Calculated properties

Formula	Symmetry	System	Method	Remark	Result
GeSiN₂O	No. 8	+3% uniaxial strain along [010], other dimensions held	PBE	-	mh* (harmonic average over directions) 2.232 m_e; uniaxial stress (tension positive) 7.390 GPa
magnesium germanium phosphide	No. 33	-	vdW-DF-cx	-	mh* (harmonic average over directions) 0.324 m_e
YScGaN₃	No. 156	-	PBEsol	-	mh* (harmonic average over directions) 0.625 m_e
rock-salt lithium fluoride	-	-	LDA	doubtful	mh* (harmonic average over directions) 2.258 m_e
Ge2ZrTiO6	Pmm2	-	PBEsol	doubtful	mh* (harmonic average over directions) 0.643 m_e
ordered Ga₀.₈Al₀.₂N	No. 119	+1.5% biaxial strain in the (100) plane, other dimensions held	PBEsol	-	mh* (harmonic average over directions) 0.405 m_e; E_strain 7.138 meV per atom; average in-plane normal stress (+ tensile, − compressive) 6.482 GPa
β-zinc metaphosphate	-	+1% uniaxial strain along [100]	PBEsol	doubtful	mh* (harmonic average over directions) 5.177 m_e
Sn2HfS6	P-3m1	-	PBE+D3(BJ)	doubtful	mh* (harmonic average over directions) 0.845 m_e
Zn4Te3S	Cm	-	r2SCAN+rVV10	-	mh* (harmonic average over directions) 0.287 m_e
ordered Si₀.₅Ge₂.₅N₄	No. 6	-1.5% biaxial strain in the (001) plane	PBEsol	doubtful	mh* (harmonic average over directions) 3.436 m_e
ScB₂N₃	No. 42	-	rev-vdW-DF2	-	mh* (harmonic average over directions) 1.151 m_e
Pb2InNbO6	P4/mmm	-	PBEsol	-	mh* (harmonic average over directions) 0.647 m_e